At the PBEsol level, the band of the O-H stretch of weakly hydrogen-bonded OH bonded to Si (the lower in wavenumber of 2 such; one mode per cell) at the reacting site after the step O-H* + BCl3 → O-BCl2* + HCl on alpha-cristobalite SiO2 (101) surface carrying 4.9 × 10¹⁴ single silanols/cm² (simulation cell of 1.6 nm²) (remark: not checked against measurements; the product may have lower forms; rough, from few k-points) shows an infrared intensity (per cell, summed over both in-plane directions) of 810 km/mol.